DFT (PBE) gives rhombohedral Bi2CoMnV2 in R3m, rhombohedral (in the V2MnCoSb2 lattice) an average nearest-neighbour interatomic distance of 2.473 Å and an average of the 4 shortest interatomic distances from the Bi site of 2.520 Å.

DFT (PBE) gives orthorhombic Fe2OF3 in Cmcm, orthorhombic ((001) in-plane biaxial strain of +1%, no out-of-plane cell relaxation) (remark: not the ground state) an average nearest-neighbour interatomic distance of 2.014 Å, a shortest Fe nearest-neighbour distance of 1.910 Å and a maximum first-shell Fe–neighbour separation r_max of 2.183 Å.

DFT (PBEsol) gives monoclinic Ni2GeSi in P21/m, monoclinic (+2.4% [100] uniaxial strain, lateral dimensions fixed) an average nearest-neighbour interatomic distance of 2.308 Å, a shortest Ge nearest-neighbour distance of 2.343 Å and a maximum first-shell Ge–neighbour separation r_max of 2.815 Å.

DFT (PBEsol) gives a sheet of PbBr2 (+4.8% biaxial strain in its plane) an average nearest-neighbour interatomic distance of 3.056 Å, a z_max − z_min of the atomic positions of 3.067 Å, a shortest Br nearest-neighbour distance of 3.056 Å and a maximum first-shell Br–neighbour separation r_max of 3.056 Å.

DFT (PBE) gives CdGeN2 in P21/c (on the lattice of ZnGeN2) an average nearest-neighbour interatomic distance of 1.892 Å and an average of the 4 shortest interatomic distances from the Cd site of 2.151 Å.

DFT (PBE) gives YbSe in Fm-3m (on the lattice of YbS) (remark: doubtful) an average nearest-neighbour interatomic distance of 2.826 Å and an average of the 6 shortest interatomic distances from the Se site of 2.826 Å.

DFT (PBEsol) predicts that trigonal Sn3S2Se in P-3m1, trigonal (in the Pb3S2Se lattice) has an average nearest-neighbour interatomic distance of 2.975 Å and an average of the 6 shortest interatomic distances from the Sn site of 2.982 Å.

DFT (PBE) predicts that rhombohedral FeCr3Si4 in R3, rhombohedral ((0001) in-plane biaxial strain of +3.6%, no out-of-plane cell relaxation) has an average nearest-neighbour interatomic distance of 2.353 Å, a shortest Si nearest-neighbour distance of 2.253 Å and a maximum first-shell Si–neighbour separation r_max of 2.957 Å.